DFT results

Within DFT-r2SCAN, Sr₄BiO₇ [P2₁] is found to have a total spin magnetic moment with spin-orbit coupling of 1.00 μB per formula unit.
Within DFT-r2SCAN, Y₇Te [Cmcm] is found to have a total spin magnetic moment with spin-orbit coupling of 0.45 μB per formula unit.
Within r²SCAN+rVV10, Ba₃SrPt [C2/m] is found to have a total spin magnetic moment with spin-orbit coupling of 0.41 μB per formula unit.
Within DFT-r2SCAN, Ni₁₂Al₃Sn [P4/mmm] is found to have a total spin magnetic moment with spin-orbit coupling of 2.82 μB per formula unit.
Within r²SCAN+rVV10, Ba6Te5 [C2/m] is found to have a total spin magnetic moment with spin-orbit coupling of 0.80 μB per formula unit.
Na₃Np₂TaN₆ [C2/m] was studied in DFT-r2SCAN, where its total spin magnetic moment with spin-orbit coupling equals 3.74 μB per formula unit.
Ba₆PdSb₂N [P2₁/c] was studied in r²SCAN+rVV10, where its total spin magnetic moment with spin-orbit coupling equals 0.97 μB per formula unit.
V₅Ir₂Pt₄ [Pbam] was studied in DFT-r2SCAN, where its total spin magnetic moment with spin-orbit coupling equals 0.00 μB per formula unit.
Bi2MgAlO6 [P21/c] was studied in DFT-r2SCAN, where its total spin magnetic moment with spin-orbit coupling equals 0.50 μB per formula unit.
Rh₂CuBi [Fm-3m] was studied in DFT-r2SCAN, where its total spin magnetic moment with spin-orbit coupling equals 0.06 μB per formula unit.
Within DFT-r2SCAN, CaU₃P₄ [Cmmm] is found to have a total spin magnetic moment with spin-orbit coupling of 7.08 μB per formula unit.
NbNi₁₅Sb₄ [P4/mmm] was studied in DFT-r2SCAN, where its total spin magnetic moment with spin-orbit coupling equals 1.64 μB per formula unit.
Ta₆MoFe₅ [Cmmm] was studied in DFT-r2SCAN, where its total spin magnetic moment with spin-orbit coupling equals 0.80 μB per formula unit.
Within DFT-r2SCAN, Ca₅Zn₂Sn [I4/mcm] is found to have a total spin magnetic moment with spin-orbit coupling of 0.43 μB per formula unit.
Within DFT-r2SCAN, Ca₅Au₂Bi [I4/mcm] is found to have a total spin magnetic moment with spin-orbit coupling of 0.28 μB per formula unit.
Within DFT-r2SCAN, K3SrAc2O6 [C2/m] is found to have a total spin magnetic moment with spin-orbit coupling of 0.79 μB per formula unit.